Simulation summary

Calculations on electrons in the conduction band of TlPrTe2 (R-3m, No. 166) with HSE06 hybrid DFT yield a Seebeck coefficient at 900 K and a carrier concentration of 1e+18 cm⁻³ of -628 μV K⁻¹, a Seebeck coefficient at 900 K and a carrier concentration of 1e+19 cm⁻³ of -510 μV K⁻¹, a Seebeck coefficient at 900 K and a carrier concentration of 1e+20 cm⁻³ of -314 μV K⁻¹ and a Seebeck coefficient at 900 K and a carrier concentration of 1e+21 cm⁻³ of -130 μV K⁻¹.

With HSE06 + SOC, we obtain for hole transport in Sc2O3 (R-3c, No. 167) a Seebeck coefficient at 900 K and a carrier concentration of 1e+18 cm⁻³ of 918 μV K⁻¹, a Seebeck coefficient at 900 K and a carrier concentration of 1e+19 cm⁻³ of 719 μV K⁻¹, a Seebeck coefficient at 900 K and a carrier concentration of 1e+20 cm⁻³ of 521 μV K⁻¹ and a Seebeck coefficient at 900 K and a carrier concentration of 1e+21 cm⁻³ of 323 μV K⁻¹.

With HSE06 + SOC, we obtain for holes in InGeTe3 (R-3) a Seebeck coefficient at 900 K and a carrier concentration of 1e+18 cm⁻³ of 518 μV K⁻¹, a Seebeck coefficient at 900 K and a carrier concentration of 1e+19 cm⁻³ of 451 μV K⁻¹, a Seebeck coefficient at 900 K and a carrier concentration of 1e+20 cm⁻³ of 266 μV K⁻¹ and a Seebeck coefficient at 900 K and a carrier concentration of 1e+21 cm⁻³ of 110 μV K⁻¹.

With HSE06 + SOC, we obtain for hole transport in brucite Mg(OH)2 a Seebeck coefficient at 900 K and a carrier concentration of 1e+18 cm⁻³ of 882 μV K⁻¹, a Seebeck coefficient at 900 K and a carrier concentration of 1e+19 cm⁻³ of 684 μV K⁻¹, a Seebeck coefficient at 900 K and a carrier concentration of 1e+20 cm⁻³ of 486 μV K⁻¹ and a Seebeck coefficient at 900 K and a carrier concentration of 1e+21 cm⁻³ of 289 μV K⁻¹.

Calculations on electrons in the conduction band of Cs2PtCl4 (P4/mmm, No. 123) with r²SCAN + SOC yield a Seebeck coefficient at 900 K and a carrier concentration of 1e+18 cm⁻³ of -707 μV K⁻¹, a Seebeck coefficient at 900 K and a carrier concentration of 1e+19 cm⁻³ of -508 μV K⁻¹, a Seebeck coefficient at 900 K and a carrier concentration of 1e+20 cm⁻³ of -310 μV K⁻¹ and a Seebeck coefficient at 900 K and a carrier concentration of 1e+21 cm⁻³ of -112 μV K⁻¹.

Calculations on hole transport in ZnTiF6 (R-3, No. 148) with r²SCAN + SOC yield a Seebeck coefficient at 900 K and a carrier concentration of 1e+18 cm⁻³ of 889 μV K⁻¹, a Seebeck coefficient at 900 K and a carrier concentration of 1e+19 cm⁻³ of 690 μV K⁻¹, a Seebeck coefficient at 900 K and a carrier concentration of 1e+20 cm⁻³ of 492 μV K⁻¹ and a Seebeck coefficient at 900 K and a carrier concentration of 1e+21 cm⁻³ of 294 μV K⁻¹.

Calculations on hole transport in Sr4Bi2O (P21/m, No. 11) with HSE06 + SOC yield a Seebeck coefficient at 900 K and a carrier concentration of 1e+18 cm⁻³ of -86 μV K⁻¹, a Seebeck coefficient at 900 K and a carrier concentration of 1e+19 cm⁻³ of 67 μV K⁻¹, a Seebeck coefficient at 900 K and a carrier concentration of 1e+20 cm⁻³ of 190 μV K⁻¹ and a Seebeck coefficient at 900 K and a carrier concentration of 1e+21 cm⁻³ of 66 μV K⁻¹.

With HSE06 + SOC, we obtain for hole transport in rhombohedral LaGaO3 (R-3c, No. 167) a Seebeck coefficient at 900 K and a carrier concentration of 1e+18 cm⁻³ of 874 μV K⁻¹, a Seebeck coefficient at 900 K and a carrier concentration of 1e+19 cm⁻³ of 676 μV K⁻¹, a Seebeck coefficient at 900 K and a carrier concentration of 1e+20 cm⁻³ of 477 μV K⁻¹ and a Seebeck coefficient at 900 K and a carrier concentration of 1e+21 cm⁻³ of 281 μV K⁻¹.

Calculations on electrons in the conduction band of NaSr3NbO6 (R-3c, No. 167) with HSE06 + SOC yield a Seebeck coefficient at 900 K and a carrier concentration of 1e+18 cm⁻³ of -776 μV K⁻¹, a Seebeck coefficient at 900 K and a carrier concentration of 1e+19 cm⁻³ of -578 μV K⁻¹, a Seebeck coefficient at 900 K and a carrier concentration of 1e+20 cm⁻³ of -379 μV K⁻¹ and a Seebeck coefficient at 900 K and a carrier concentration of 1e+21 cm⁻³ of -182 μV K⁻¹.

Calculations on holes in Ba4Ta2O9 (P63/m) with r²SCAN + SOC (remark: The holes are so heavy that they may hop rather than move in bands, which the calculation assumes) yield a Seebeck coefficient at 900 K and a carrier concentration of 1e+18 cm⁻³ of 834 μV K⁻¹, a Seebeck coefficient at 900 K and a carrier concentration of 1e+19 cm⁻³ of 635 μV K⁻¹, a Seebeck coefficient at 900 K and a carrier concentration of 1e+20 cm⁻³ of 437 μV K⁻¹ and a Seebeck coefficient at 900 K and a carrier concentration of 1e+21 cm⁻³ of 238 μV K⁻¹.

With r²SCAN + SOC, we obtain for electrons in the conduction band of calcite-type AlBO3 a Seebeck coefficient at 900 K and a carrier concentration of 1e+18 cm⁻³ of -697 μV K⁻¹, a Seebeck coefficient at 900 K and a carrier concentration of 1e+19 cm⁻³ of -499 μV K⁻¹, a Seebeck coefficient at 900 K and a carrier concentration of 1e+20 cm⁻³ of -304 μV K⁻¹ and a Seebeck coefficient at 900 K and a carrier concentration of 1e+21 cm⁻³ of -130 μV K⁻¹.

Calculations on hole transport in Mg3SeS2 (Cc, No. 9) with r²SCAN + SOC yield a Seebeck coefficient at 900 K and a carrier concentration of 1e+18 cm⁻³ of 790 μV K⁻¹, a Seebeck coefficient at 900 K and a carrier concentration of 1e+19 cm⁻³ of 592 μV K⁻¹, a Seebeck coefficient at 900 K and a carrier concentration of 1e+20 cm⁻³ of 394 μV K⁻¹ and a Seebeck coefficient at 900 K and a carrier concentration of 1e+21 cm⁻³ of 201 μV K⁻¹.

With r²SCAN + SOC, we obtain for holes in InS (Pnnm) a Seebeck coefficient at 900 K and a carrier concentration of 1e+18 cm⁻³ of 661 μV K⁻¹, a Seebeck coefficient at 900 K and a carrier concentration of 1e+19 cm⁻³ of 463 μV K⁻¹, a Seebeck coefficient at 900 K and a carrier concentration of 1e+20 cm⁻³ of 271 μV K⁻¹ and a Seebeck coefficient at 900 K and a carrier concentration of 1e+21 cm⁻³ of 119 μV K⁻¹.

With r²SCAN + SOC, we obtain for electrons in the conduction band of K2Pb(OH)6 (R-3, No. 148) a Seebeck coefficient at 900 K and a carrier concentration of 1e+18 cm⁻³ of -550 μV K⁻¹, a Seebeck coefficient at 900 K and a carrier concentration of 1e+19 cm⁻³ of -353 μV K⁻¹ and a Seebeck coefficient at 900 K and a carrier concentration of 1e+20 cm⁻³ of -170 μV K⁻¹.

Calculations on hole transport in LaY3O6 (C2, No. 5) with HSE06 + SOC (remark: The holes are so heavy that they may hop rather than move in bands, which the calculation assumes) yield a Seebeck coefficient at 900 K and a carrier concentration of 1e+18 cm⁻³ of 808 μV K⁻¹, a Seebeck coefficient at 900 K and a carrier concentration of 1e+19 cm⁻³ of 610 μV K⁻¹, a Seebeck coefficient at 900 K and a carrier concentration of 1e+20 cm⁻³ of 412 μV K⁻¹ and a Seebeck coefficient at 900 K and a carrier concentration of 1e+21 cm⁻³ of 216 μV K⁻¹.

With HSE06 + SOC, we obtain for hole transport in Y3Au3Sb4 (I-43d, No. 220) a Seebeck coefficient at 900 K and a carrier concentration of 1e+18 cm⁻³ of -66 μV K⁻¹, a Seebeck coefficient at 900 K and a carrier concentration of 1e+19 cm⁻³ of 505 μV K⁻¹, a Seebeck coefficient at 900 K and a carrier concentration of 1e+20 cm⁻³ of 344 μV K⁻¹ and a Seebeck coefficient at 900 K and a carrier concentration of 1e+21 cm⁻³ of 149 μV K⁻¹.

Calculations on electrons in the conduction band of brannerite-type CdV2O6 with HSE06 + SOC yield a Seebeck coefficient at 900 K and a carrier concentration of 1e+18 cm⁻³ of -853 μV K⁻¹, a Seebeck coefficient at 900 K and a carrier concentration of 1e+19 cm⁻³ of -654 μV K⁻¹, a Seebeck coefficient at 900 K and a carrier concentration of 1e+20 cm⁻³ of -456 μV K⁻¹ and a Seebeck coefficient at 900 K and a carrier concentration of 1e+21 cm⁻³ of -260 μV K⁻¹.

With HSE06 + SOC, we obtain for holes in BeSnAsP (Cc) a Seebeck coefficient at 900 K and a carrier concentration of 1e+18 cm⁻³ of 596 μV K⁻¹, a Seebeck coefficient at 900 K and a carrier concentration of 1e+19 cm⁻³ of 401 μV K⁻¹, a Seebeck coefficient at 900 K and a carrier concentration of 1e+20 cm⁻³ of 225 μV K⁻¹ and a Seebeck coefficient at 900 K and a carrier concentration of 1e+21 cm⁻³ of 98 μV K⁻¹.

With r²SCAN + SOC, we obtain for hole transport in Sr2CrN3 (P-1, No. 2) (remark: The undoped crystal's own electrons and holes change the coefficient by 10 μV/K or more up to 10¹⁸ per cm³ at 600 K and up to 10¹⁹ at 900 K, and the second set's often at heavier doping and lower temperature too. Those values, of which some even have their sign reversed, hang on the gap, and on giving electrons and holes the same relaxation time. r2SCAN usually makes a gap too narrow. HSE06 gives these bands a gap of 1.94 eV) a Seebeck coefficient at 900 K and a carrier concentration of 1e+18 cm⁻³ of -337 μV K⁻¹, a Seebeck coefficient at 900 K and a carrier concentration of 1e+19 cm⁻³ of 204 μV K⁻¹, a Seebeck coefficient at 900 K and a carrier concentration of 1e+20 cm⁻³ of 380 μV K⁻¹ and a Seebeck coefficient at 900 K and a carrier concentration of 1e+21 cm⁻³ of 182 μV K⁻¹.

With HSE06 + SOC, we obtain for hole transport in MgZrO3 (R-3, No. 148) a Seebeck coefficient at 900 K and a carrier concentration of 1e+18 cm⁻³ of 902 μV K⁻¹, a Seebeck coefficient at 900 K and a carrier concentration of 1e+19 cm⁻³ of 704 μV K⁻¹, a Seebeck coefficient at 900 K and a carrier concentration of 1e+20 cm⁻³ of 506 μV K⁻¹ and a Seebeck coefficient at 900 K and a carrier concentration of 1e+21 cm⁻³ of 307 μV K⁻¹.

With HSE06 + SOC, we obtain for electrons in the conduction band of SrAuScSe3 (P21/m, No. 11) a Seebeck coefficient at 900 K and a carrier concentration of 1e+18 cm⁻³ of -113 μV K⁻¹, a Seebeck coefficient at 900 K and a carrier concentration of 1e+19 cm⁻³ of -309 μV K⁻¹ and a Seebeck coefficient at 900 K and a carrier concentration of 1e+20 cm⁻³ of -179 μV K⁻¹.

With r²SCAN + SOC, we obtain for electrons in the conduction band of Sr3SnSe4 (P4/mmm, No. 123) (remark: The undoped crystal's own electrons and holes change the coefficient by 10 μV/K or more up to 10¹⁸ per cm³ at 900 K, and the second set's often at heavier doping and lower temperature too. Those values hang on the gap, and on giving electrons and holes the same relaxation time. r2SCAN usually makes a gap too narrow. HSE06 gives these bands a gap of 0.96 eV) a Seebeck coefficient at 900 K and a carrier concentration of 1e+18 cm⁻³ of -344 μV K⁻¹, a Seebeck coefficient at 900 K and a carrier concentration of 1e+19 cm⁻³ of -335 μV K⁻¹ and a Seebeck coefficient at 900 K and a carrier concentration of 1e+20 cm⁻³ of -155 μV K⁻¹.

Calculations on electrons in the conduction band of Li2C6H4O8S2·2H2O (P-1, No. 2) with r²SCAN + SOC (remark: The electrons are so heavy that they may hop rather than move in bands, which the calculation assumes) yield a Seebeck coefficient at 900 K and a carrier concentration of 1e+18 cm⁻³ of -755 μV K⁻¹, a Seebeck coefficient at 900 K and a carrier concentration of 1e+19 cm⁻³ of -556 μV K⁻¹, a Seebeck coefficient at 900 K and a carrier concentration of 1e+20 cm⁻³ of -357 μV K⁻¹ and a Seebeck coefficient at 900 K and a carrier concentration of 1e+21 cm⁻³ of -150 μV K⁻¹.

With r²SCAN + SOC, we obtain for holes in Sr2MgBiP (Cmc21) (remark: The undoped crystal's own electrons and holes change the coefficient by 10 μV/K or more up to 10¹⁸ per cm³ at 900 K, and the second set's often at heavier doping and lower temperature too. Those values hang on the gap, and on giving electrons and holes the same relaxation time. r2SCAN usually makes a gap too narrow. HSE06 gives these bands a gap of 0.95 eV) a Seebeck coefficient at 900 K and a carrier concentration of 1e+18 cm⁻³ of 452 μV K⁻¹, a Seebeck coefficient at 900 K and a carrier concentration of 1e+19 cm⁻³ of 348 μV K⁻¹, a Seebeck coefficient at 900 K and a carrier concentration of 1e+20 cm⁻³ of 184 μV K⁻¹ and a Seebeck coefficient at 900 K and a carrier concentration of 1e+21 cm⁻³ of 75 μV K⁻¹.

Calculations on electrons in the conduction band of Cu2MgSiTe4 (I-42m, No. 121) with r²SCAN + SOC (remark: The undoped crystal's own electrons and holes change the coefficient by 10 μV/K or more up to 10¹⁸ per cm³ at 900 K, and the second set's often at heavier doping and lower temperature too. Those values hang on the gap, and on giving electrons and holes the same relaxation time. r2SCAN usually makes a gap too narrow. HSE06 gives these bands a gap of 1.37 eV) yield a Seebeck coefficient at 900 K and a carrier concentration of 1e+18 cm⁻³ of -467 μV K⁻¹, a Seebeck coefficient at 900 K and a carrier concentration of 1e+19 cm⁻³ of -436 μV K⁻¹, a Seebeck coefficient at 900 K and a carrier concentration of 1e+20 cm⁻³ of -253 μV K⁻¹ and a Seebeck coefficient at 900 K and a carrier concentration of 1e+21 cm⁻³ of -115 μV K⁻¹.

Calculations on electrons in the conduction band of TaNbO5 (Cc, No. 9) with r²SCAN + SOC yield a Seebeck coefficient at 900 K and a carrier concentration of 1e+18 cm⁻³ of -733 μV K⁻¹, a Seebeck coefficient at 900 K and a carrier concentration of 1e+19 cm⁻³ of -535 μV K⁻¹, a Seebeck coefficient at 900 K and a carrier concentration of 1e+20 cm⁻³ of -340 μV K⁻¹ and a Seebeck coefficient at 900 K and a carrier concentration of 1e+21 cm⁻³ of -164 μV K⁻¹.

Calculations on holes in Y2Ti2O5Se2 (I4/mmm) with r²SCAN + SOC (remark: The undoped crystal's own electrons and holes change the coefficient by 10 μV/K or more up to 10¹⁹ per cm³ at 600 K and up to 10²⁰ at 900 K, and the second set's often at heavier doping and lower temperature too. Those values, of which some even have their sign reversed, hang on the gap, and on giving electrons and holes the same relaxation time. r2SCAN usually makes a gap too narrow. HSE06 gives these bands a gap of 1.13 eV) yield a Seebeck coefficient at 900 K and a carrier concentration of 1e+18 cm⁻³ of -63 μV K⁻¹, a Seebeck coefficient at 900 K and a carrier concentration of 1e+19 cm⁻³ of 24 μV K⁻¹, a Seebeck coefficient at 900 K and a carrier concentration of 1e+20 cm⁻³ of 236 μV K⁻¹ and a Seebeck coefficient at 900 K and a carrier concentration of 1e+21 cm⁻³ of 146 μV K⁻¹.

With r²SCAN + SOC, we obtain for electrons in the conduction band of ZnSnF4 (P-1, No. 2) a Seebeck coefficient at 900 K and a carrier concentration of 1e+18 cm⁻³ of -597 μV K⁻¹, a Seebeck coefficient at 900 K and a carrier concentration of 1e+19 cm⁻³ of -400 μV K⁻¹, a Seebeck coefficient at 900 K and a carrier concentration of 1e+20 cm⁻³ of -211 μV K⁻¹ and a Seebeck coefficient at 900 K and a carrier concentration of 1e+21 cm⁻³ of -93 μV K⁻¹.

With r²SCAN + SOC, we obtain for hole transport in CoSc7Br12 (R-3, No. 148) (remark: The undoped crystal's own electrons and holes change the coefficient by 10 μV/K or more up to 10¹⁹ per cm³ at 300 K, up to 10²¹ at 600 K and up to 10²¹ at 900 K, and the second set's often at heavier doping and lower temperature too. Those values hang on the gap, and on giving electrons and holes the same relaxation time. r2SCAN usually makes a gap too narrow. HSE06 gives these bands a gap of 0.64 eV) a Seebeck coefficient at 900 K and a carrier concentration of 1e+18 cm⁻³ of 129 μV K⁻¹, a Seebeck coefficient at 900 K and a carrier concentration of 1e+19 cm⁻³ of 129 μV K⁻¹, a Seebeck coefficient at 900 K and a carrier concentration of 1e+20 cm⁻³ of 133 μV K⁻¹ and a Seebeck coefficient at 900 K and a carrier concentration of 1e+21 cm⁻³ of 139 μV K⁻¹.

With HSE06 + SOC, we obtain for hole transport in Pt5PbSi (P4/mmm, No. 123) a Seebeck coefficient at 900 K and a carrier concentration of 1e+18 cm⁻³ of -1 μV K⁻¹, a Seebeck coefficient at 900 K and a carrier concentration of 1e+19 cm⁻³ of -1 μV K⁻¹, a Seebeck coefficient at 900 K and a carrier concentration of 1e+20 cm⁻³ of 0 μV K⁻¹ and a Seebeck coefficient at 900 K and a carrier concentration of 1e+21 cm⁻³ of 9 μV K⁻¹.

Calculations on hole transport in NdBr3 (Cmcm, No. 63) with HSE06 hybrid DFT yield a Seebeck coefficient at 900 K and a carrier concentration of 1e+18 cm⁻³ of 691 μV K⁻¹, a Seebeck coefficient at 900 K and a carrier concentration of 1e+19 cm⁻³ of 493 μV K⁻¹, a Seebeck coefficient at 900 K and a carrier concentration of 1e+20 cm⁻³ of 299 μV K⁻¹ and a Seebeck coefficient at 900 K and a carrier concentration of 1e+21 cm⁻³ of 135 μV K⁻¹.

Calculations on electrons in AlRhO3 (P63/mmc) with r²SCAN + SOC yield a Seebeck coefficient at 900 K and a carrier concentration of 1e+18 cm⁻³ of -833 μV K⁻¹, a Seebeck coefficient at 900 K and a carrier concentration of 1e+19 cm⁻³ of -635 μV K⁻¹, a Seebeck coefficient at 900 K and a carrier concentration of 1e+20 cm⁻³ of -437 μV K⁻¹ and a Seebeck coefficient at 900 K and a carrier concentration of 1e+21 cm⁻³ of -243 μV K⁻¹.